Simulation summary

Compound & Space group & Functional & Remark & Energy relative to the composition-weighted average of LiBiO3 and LiSbO3 in their R-3 forms [meV per atom] \\
\hline
Li2BiSbO6 & R3 & PBE+D3(BJ) & doubtful: it includes the strain energy of another functional's geometry & 3.358 \\